Calculated properties

[HSE06 on r²SCAN geometries] aluminum nitride [P6₃mc, no. 186], B4 phase, fixed isotropic pressure 8 GPa, tensile axis [0001], all other stresses relaxed, hydrostatic state as the reference for stress and strain (remark: not checked against measurements): theoretical tensile strength (estimated at the strain of the r2SCAN stress peak) = 52.7 GPa
[DFT (PBEsol)] the Σ7 (321)[-111] symmetric tilt grain boundary in fcc Al, pulled along its normal at 0 K with the lateral lattice held, 52-site bicrystal 4.9 Å across at its narrowest with boundaries 14 Å apart, 450 eV cutoff (remark: not checked against measurements; usually a few % past an instability): maximum normal stress in a first-principles tensile test = 9.6 GPa
[DFT (PBEsol)] W [Im-3m], under a constant hydrostatic pressure of 4 GPa, in tension along [100], other stresses relaxed, stress and strain counted from the hydrostatic state (remark: not checked against measurements): ideal tensile strength (first maximum of the true stress) = 30.9 GPa, engineering tensile strain at peak stress = 13.6 %
[DFT (PBEsol)] silicon [Fd3̄m, no. 227], tensile loading in the [111] direction, uniaxial stress state (remark: the same calculation in r2SCAN missed its lab check): ideal tensile strength (first maximum of the true stress) = 20.3 GPa
[DFT (PBEsol)] molybdenum [Im3̄m, no. 229], stretched along [111] with all other stress components relaxed to a constant 2 GPa hydrostatic tension, stress and strain in excess of their hydrostatic values (remark: not checked against measurements; in r2SCAN an instability sets in before the peak): ideal tensile strength (first maximum of the true stress) = 31.1 GPa, engineering tensile strain at peak stress = 22.5 %
[r2SCAN meta-GGA] perfect crystal of fcc Cu, pulled normal to (210) at 0 K with the lateral lattice held and no shear, in its smallest cell, which allows no slip (remark: not checked against measurements): maximum normal stress in a first-principles tensile test = 22.7 GPa
[r2SCAN meta-GGA] GaAs [F-43m], in tension along [100], other stresses relaxed (remark: this method missed its lab check): ideal tensile strength (first maximum of the true stress) = 21.0 GPa, ideal strength to Young's modulus ratio = 0.243